Task: estimate the DFT-r2SCAN result for the (012) facet of SrBON (P2_1/c).
Answer: surface energy 0.83 J/m2

Q: What does r2SCAN+rVV10 give for the (010) facet of Tm2Te5 (Cmcm)?
A: The surface energy is 0.19 J/m2.

Q: What does DFT-r2SCAN give for the (010) facet of W2SiB2 (Cmmm)?
A: The surface energy is 1.16 J/m2.

Task: estimate the DFT-r2SCAN result for the (211) facet of CaP2 (I4_122) (remark: perhaps lowered by a distortion).
Answer: surface energy 0.42 J/m2

Q: What does DFT-r2SCAN give for the (010) facet of Sr2TmTaO6 (P2_1/c)?
A: The surface energy is 1.36 J/m2.

Q: What does DFT-r2SCAN give for the (001) facet of Ti3CO3 (P2_1/m)?
A: The surface energy is 0.84 J/m2.

Task: estimate the DFT-r2SCAN result for the (102) facet of AgBiOTe (P4/nmm).
Answer: surface energy 0.40 J/m2

Q: What does r2SCAN+rVV10 give for the (100) surface of AlSiCN (Pmn21)?
A: The surface energy is 2.81 J/m2.

Q: What does DFT-r2SCAN give for the (21-31) facet of Ba3In (P6_3/m)?
A: The surface energy is 0.44 J/m2.

Task: estimate the DFT-r2SCAN result for the (31-1) facet of Ba2Zr3S8 (C2/m).
Answer: surface energy 0.37 J/m2

Task: estimate the DFT-PBEsol result for the (11-23) facet of Cu2HfGa (P6_3/mmc).
Answer: surface energy 2.07 J/m2

Task: estimate the DFT-r2SCAN result for the (001) surface of NaLiZn3O4 (Cm).
Answer: surface energy 0.85 J/m2

Q: What does DFT-r2SCAN give for the (210) facet of CaPtGe (Pnma)?
A: The surface energy is 1.02 J/m2.

Task: estimate the DFT-r2SCAN result for the (100) facet of Mg3Cu4Al2 (C2/m).
Answer: surface energy 1.43 J/m2

Task: estimate the r2SCAN+rVV10 result for the (101) facet of orthorhombic perovskite calcium hafnium oxide.
Answer: surface energy 1.62 J/m2

Q: What does r2SCAN+rVV10 give for the (110) facet of ordered CdTe0.8S0.2 (Imm2)?
A: The surface energy is 0.51 J/m2.